DFT results

Q: What does scalar-relativistic LDA give for a neutral Co atom interacting with a neutral Cs atom in vacuum (lowest potential curve found, separated-atom asymptote set to zero) (remark: not checked against measurements)?
A: The interaction energy at a separation of 0.3 Å is 9024.3 eV, the interaction energy at a separation of 0.35 Å is 6062.6 eV, the interaction energy at a separation of 0.4 Å is 4250.3 eV, the interaction energy at a separation of 0.45 Å is 3020.8 eV, the interaction energy at a separation of 0.5 Å is 2151.7 eV and the interaction energy at a separation of 0.6 Å is 1162.5 eV.

Task: estimate the scalar-relativistic ωB97M-V result for a neutral Pd atom interacting with a neutral Cs atom in vacuum (lowest potential curve found, separated-atom asymptote set to zero) (remark: not checked against measurements).
Answer: interaction energy at a separation of 2.4 Å -1.021 eV

Task: estimate the scalar-relativistic ωB97M-V result for a neutral H atom interacting with a neutral As atom in vacuum (lowest potential curve found, separated-atom asymptote set to zero) (remark: not checked against measurements).
Answer: interaction energy at a separation of 1.2 Å -1.374 eV and interaction energy at a separation of 1.3 Å -2.308 eV

Task: estimate the scalar-relativistic LDA result for a neutral La atom interacting with a neutral W atom in vacuum (lowest potential curve found, separated-atom asymptote set to zero) (remark: not checked against measurements).
Answer: interaction energy at a separation of 0.9 Å 484.6 eV and interaction energy at a separation of 1 Å 300.1 eV

Q: What does scalar-relativistic PBE0 give for an isolated pair of neutral V and Xe atoms (lowest electronic state found, relative to the separate atoms) (remark: not checked against measurements)?
A: The interaction energy at a separation of 0.7 Å is 648.0 eV, the interaction energy at a separation of 0.8 Å is 411.1 eV, the interaction energy at a separation of 0.9 Å is 272.3 eV, the interaction energy at a separation of 1 Å is 182.0 eV, the interaction energy at a separation of 1.1 Å is 121.2 eV and the interaction energy at a separation of 1.2 Å is 81.89 eV.

Task: estimate the scalar-relativistic PBE0 result for a neutral N atom interacting with a neutral Co atom in vacuum (lowest potential curve found, separated-atom asymptote set to zero) (remark: not checked against measurements).
Answer: interaction energy at a separation of 0.125 Å 9225.4 eV, interaction energy at a separation of 0.15 Å 6690.1 eV, interaction energy at a separation of 0.2 Å 3801.5 eV, interaction energy at a separation of 0.25 Å 2339.8 eV, interaction energy at a separation of 0.3 Å 1541.3 eV and interaction energy at a separation of 0.35 Å 1070.2 eV

Task: estimate the scalar-relativistic r²SCAN result for a neutral Mn atom interacting with a neutral Pt atom in vacuum (lowest potential curve found, separated-atom asymptote set to zero) (remark: not checked against measurements).
Answer: interaction energy at a separation of 0.3 Å 10698.3 eV, interaction energy at a separation of 0.35 Å 7097.7 eV, interaction energy at a separation of 0.4 Å 4813.2 eV, interaction energy at a separation of 0.45 Å 3370.2 eV, interaction energy at a separation of 0.5 Å 2426.9 eV and interaction energy at a separation of 0.6 Å 1318.4 eV

Q: What does scalar-relativistic MP2 give for a neutral B atom interacting with a neutral N atom in vacuum (lowest potential curve found, separated-atom asymptote set to zero) (remark: not checked against measurements)?
A: The interaction energy at a separation of 0.05 Å is 7370.5 eV, the interaction energy at a separation of 0.07 Å is 4738.0 eV, the interaction energy at a separation of 0.1 Å is 2870.8 eV, the interaction energy at a separation of 0.125 Å is 2045.3 eV, the interaction energy at a separation of 0.2 Å is 896.3 eV and the interaction energy at a separation of 0.25 Å is 566.0 eV.

Q: What does scalar-relativistic LDA give for a neutral Ti atom interacting with a neutral W atom in vacuum (lowest potential curve found, separated-atom asymptote set to zero) (remark: not checked against measurements; lacks spin-orbit coupling, which matters here)?
A: The interaction energy at a separation of 1.6 Å is -1.815 eV, the interaction energy at a separation of 1.8 Å is -5.056 eV and the interaction energy at a separation of 2 Å is -5.655 eV.

Task: estimate the scalar-relativistic PBE0 result for a neutral Ne atom interacting with a neutral I atom in vacuum (lowest potential curve found, separated-atom asymptote set to zero) (remark: not checked against measurements).
Answer: interaction energy at a separation of 0.5 Å 1029.7 eV, interaction energy at a separation of 0.6 Å 594.5 eV, interaction energy at a separation of 0.7 Å 368.1 eV, interaction energy at a separation of 0.8 Å 233.5 eV, interaction energy at a separation of 0.9 Å 145.8 eV and interaction energy at a separation of 1 Å 90.95 eV

Task: estimate the scalar-relativistic Hartree-Fock result for a neutral Fe atom interacting with a neutral Ir atom in vacuum (lowest potential curve found, separated-atom asymptote set to zero) (remark: not checked against measurements).
Answer: interaction energy at a separation of 0.7 Å 723.6 eV, interaction energy at a separation of 0.8 Å 407.6 eV and interaction energy at a separation of 0.9 Å 238.5 eV

Q: What does scalar-relativistic Hartree-Fock give for a neutral Y atom interacting with a neutral Cd atom in vacuum (lowest potential curve found, separated-atom asymptote set to zero) (remark: not checked against measurements)?
A: The interaction energy at a separation of 1.3 Å is 64.91 eV, the interaction energy at a separation of 1.4 Å is 45.26 eV, the interaction energy at a separation of 1.5 Å is 32.03 eV, the interaction energy at a separation of 1.6 Å is 22.92 eV, the interaction energy at a separation of 1.8 Å is 12.14 eV and the interaction energy at a separation of 2 Å is 6.617 eV.

Q: What does scalar-relativistic ωB97M-V give for a neutral Al atom interacting with a neutral Ca atom in vacuum (lowest potential curve found, separated-atom asymptote set to zero) (remark: not checked against measurements)?
A: The interaction energy at a separation of 0.15 Å is 9323.3 eV, the interaction energy at a separation of 0.2 Å is 5358.7 eV, the interaction energy at a separation of 0.25 Å is 3369.4 eV, the interaction energy at a separation of 0.3 Å is 2291.3 eV, the interaction energy at a separation of 0.35 Å is 1654.4 eV and the interaction energy at a separation of 0.4 Å is 1184.9 eV.

Task: estimate the scalar-relativistic r²SCAN result for a neutral Ne atom interacting with a neutral W atom in vacuum (lowest potential curve found, separated-atom asymptote set to zero) (remark: not checked against measurements).
Answer: interaction energy at a separation of 0.25 Å 7071.3 eV, interaction energy at a separation of 0.3 Å 4542.3 eV, interaction energy at a separation of 0.35 Å 3013.5 eV, interaction energy at a separation of 0.4 Å 2080.6 eV, interaction energy at a separation of 0.45 Å 1483.1 eV and interaction energy at a separation of 0.5 Å 1078.6 eV

Q: What does scalar-relativistic PBE0 give for a neutral Ne atom interacting with a neutral Ti atom in vacuum (lowest potential curve found, separated-atom asymptote set to zero) (remark: not checked against measurements)?
A: The interaction energy at a separation of 2.6 Å is 0.197 eV and the interaction energy at a separation of 2.8 Å is 0.145 eV.

Task: estimate the scalar-relativistic CCSD(T) result for an isolated pair of neutral Zn and Re atoms (lowest electronic state found, relative to the separate atoms) (remark: not checked against measurements).
Answer: interaction energy at a separation of 0.9 Å 267.7 eV